Simulation summary

At the HSE06 (partly with r2SCAN force constants) + T-matrix and Boltzmann transport level, H in an interstitial position in beta-silicon nitride (charge +1, no free-carrier scattering, 1e20 defects/cm³, averaged over directions) (remark: the same calculation in r2SCAN missed its lab check on dopants that give free carriers; the defect's scattering is probably a little low; this method makes the pure crystal's conductivity far too high) shows an increase in inverse thermal conductivity at room temperature of 0.78 m K/kW.